First-principles data

NaMg4Ag3Sb4 (P-43m) by r²SCAN+rVV10 => net spin moment 0.00 μB per atom
Re2B (P63/mmc) by optB86b-vdW => V/N 12.0 A^3/atom
Sr-La-Zn-Tl compound SrLaZnTl (Cmcm) by DFT-r2SCAN => bulk elastic modulus 30 GPa
Os4GaSi3 (osmium gallium silicide) (P4/mmm), (110) face by DFT-PBEsol => γ_surf 2.12 J/m^2
Nb2O3F3 (R-3m) by DFT-r2SCAN => V/N 15.6 A^3/atom
calcite-type ScBO3 (R-3c) by DFT-r2SCAN => net spin moment 0.00 μB per atom
ordered Mg0.5Cd0.5Sb (P2_1/c), temperature: 300, mass of: Mg, mass: 65.4 by Boltzmann equation in r²SCAN+rVV10, with Mg's mass set to 65.4 => coherence fraction κC/(κP + κC) at 300 K from r2SCAN BTE calculations with one element's mass modified 9.72 %, relative weight of four-phonon processes in the scattering of heat-conducting phonons at 300 K after changing the mass of one atomic species (r2SCAN Boltzmann transport) 10.6 %, phonon MFP at 50% κL accumulation at 300 K from the r2SCAN BTE with the atomic mass of one element modified 81.1 nm, r2SCAN phonon thermal conductivity in the a direction at 300 K from Boltzmann transport theory with one element's mass artificially altered 1.60 W m⁻¹ K⁻¹, r2SCAN lattice thermal conductivity κ_lat in the b direction at 300 K from the Boltzmann transport equation with one element's mass altered 1.41 W m⁻¹ K⁻¹, lattice thermal conductivity along the c axis at 300 K (BTE, r2SCAN, one element's mass modified) 1.52 W m⁻¹ K⁻¹
Fe7Si6 (R-3) by DFT-r2SCAN => D_calc 7.00 g/cc, energy relative to the most stable decomposition products 11 meV per atom, cohesive energy 4.92 eV/atom, total DOS at the Fermi energy 0.13 per eV per atom
Mn-Ni-Ga compound MnNi4Ga3 (R-3m) by DFT-r2SCAN => V/N 12.0 A^3/atom
Ti2Fe4GaAs (titanium iron gallium arsenide) (P4/mmm), temperature: 300 by DFT-r2SCAN => lattice contribution to the thermal conductivity at 300 K, maximized over direction (Boltzmann equation, r2SCAN functional) 34.01 W m⁻¹ K⁻¹, lattice contribution to the thermal conductivity at 300 K (directional average, single isotope per element, r2SCAN + BTE) 36.62 W m⁻¹ K⁻¹, proportion of heat-carrying phonon scattering due to four-phonon interactions in an r2SCAN BTE calculation at 300 K 10.5 %, Λ50 at 300 K (phonon BTE, r2SCAN) 34.0 nm, κL along a at 300 K (BTE, r2SCAN) 34.01 W m⁻¹ K⁻¹, κph(300 K) parallel to b from the Peierls–Boltzmann equation at the r²SCAN level 34.01 W m⁻¹ K⁻¹
Sc3SiSe2 (C2/c) by DFT-r2SCAN => formation energy -1.54 eV/atom
SnGe2O6 (P-31m) by DFT-r2SCAN => shear modulus G 128 GPa, Young's modulus of elasticity 324 GPa
PdO2 (palladium oxide) (Pbcn), (111) face by r²SCAN+rVV10 => γ_surf 1.72 J/m^2
Pr2O2S (P-3m1) by DFT-PBEsol => non-f band gap (PBEsol, valence from the Hubbard-I limit) 2.7 eV
Rb-Au compound RbAu (Fm-3m), temperature: 300, bands: hse06, carriers: holes, doping: 19 by strained cells' levels (r²SCAN, without spin-orbit coupling) => DP constant for holes 0.5 eV
Li5SrMgBi2Sb (R3m) by strained cells' levels (r²SCAN, without spin-orbit coupling) => CBM deformation potential E_def 2.4 eV
Be2Ga2SnO7 (Cmc21) by DFT-HSE06 => formation energy -2.10 eV/atom
Zn2AlPN4 (I-4) by DFT-r2SCAN => net spin moment 0.00 μB per atom
AgSi2P3 (Cc) by r²SCAN+rVV10 => net spin moment 0.00 μB per atom
CaScB3O7 (Cmm2), temperature: 300 by Boltzmann equation in r²SCAN => average κL at 300 K (BTE, r2SCAN) 11.25 W m⁻¹ K⁻¹, lattice thermal conductivity along the least conductive direction at 300 K (r2SCAN) 10.3 W m⁻¹ K⁻¹, ratio of κL in the most conductive direction to that in the least conductive at 300 K (Boltzmann transport, r²SCAN) 1.22, mean ratio of phonon line width to phonon frequency at 300 K (DFT-BTE, r2SCAN) 1.13 %, r2SCAN BTE coherent share of κ_lat at 300 K 6.28 %
Sr3Cd3Sb4 (strontium cadmium antimonide) (I-43d) by DFT-r2SCAN => V/N 30.0 A^3/atom
Ta2Ir2InSb (I-42d) by DFT-HSE06 => theoretical Eg^dir 1.40 eV
Ni9O13 (C2/m) by r²SCAN+U => largest atom-resolved magnetic moment 1.66 Bohr magnetons, magnetisation μ0M 0.00 T, energy change from FM to the most stable non-FM ordering -96.5 meV per magnetic atom
Na8PdGa (P4/nmm) by DFT-r2SCAN => width of the hyperbolic energy window 0.00 eV, metric chroma (C*) 3, L* value 94, CIELAB a* 0.00, b* component in CIE L*a*b* color space 3, lowest plasma energy ħω_p over all polarisations 4.21 eV